DFT results

crystal; space group; case; functional; result
Al2S3; Cc; -; PBE0; mean atomic volume 22.0 A^3/atom
F6 Sn1 Sr1; #149; +3.6% [11-20]/[1-100] shear strain; r2SCAN+D3(BJ)-ATM; "lowest optical-branch frequency at the BZ center (negative for an imaginary mode) 46.91 cm-1; average electronic part of the relative permittivity 1.991; polarization-averaged long-wavelength refractive index 1.411"